HSE06 on r2SCAN+rVV10 geometries run on bilayer of H-WSeTe (Se-W-Te from the bottom) on H-WSeTe (Te-W-Se from the bottom) in AbA BcB stacking, sites lettered from the bottom, anions in capitals (remark: not checked against measurements) finished: computed band gap = 1.3 eV